When the reaction 1/2 [RhCl(CO)2]2(g) + 1/4 [AlH(CH3)2]2(g) → Rh(s) + 1/2 Al(CH3)Cl2(g) + 2 CO(g) + 1/2 CH4(g) is calculated with r2SCAN+rVV10//rev-vdW-DF2 (remark: this method missed its lab check, putting depositions too far uphill), the electronic reaction energy ΔE$_{r}$ is 0.43 eV, the reaction free energy at 200 °C with each gas at 1 bar is -1.15 eV, the reaction free energy at 300 °C with each gas at 1 bar is -1.45 eV and the reaction free energy at 400 °C with each gas at 1 bar is -1.75 eV.
When the reaction Ru(PhEt)(chd)(g) + 11 O2(g) → Ru(s) + C6H6(g) + 8 CO2(g) + 6 H2O(g) (PhEt: ethylbenzene, chd: 1,3-cyclohexadiene) is calculated with optB88-vdW//rev-vdW-DF2 (remark: this method missed its lab check, putting depositions too far uphill), the electronic reaction energy ΔE$_{r}$ is -46.02 eV, the reaction free energy at 200 °C with each gas at 1 bar is -47.74 eV, the reaction free energy at 300 °C with each gas at 1 bar is -48.14 eV and the reaction free energy at 400 °C with each gas at 1 bar is -48.55 eV.
We ran optB88-vdW//rev-vdW-DF2 on the reaction Co(Me-amd)2(g) + Si2H6(g) → CoSi2(s) + 2 CH3NC(CH3)NCH2(g) + 4 H2(g) (Me-amd: N,N'-dimethylacetamidinate) (remark: this method missed its lab check, putting depositions too far uphill) and found that its electronic reaction energy ΔE$_{r}$ is 0.09 eV, its reaction free energy at 200 °C with each gas at 1 bar is -2.45 eV, its reaction free energy at 300 °C with each gas at 1 bar is -2.88 eV and its reaction free energy at 400 °C with each gas at 1 bar is -3.33 eV.
We ran RPBE//rev-vdW-DF2 on the reaction 1/2 [IrCl3]2(g) + 3/2 H2(g) → Ir(s) + 3 HCl(g) (remark: this method missed its lab check, putting depositions too far uphill) and found that its electronic reaction energy ΔE$_{r}$ is -1.82 eV, its reaction free energy at 200 °C with each gas at 1 bar is -2.52 eV, its reaction free energy at 300 °C with each gas at 1 bar is -2.66 eV and its reaction free energy at 400 °C with each gas at 1 bar is -2.80 eV.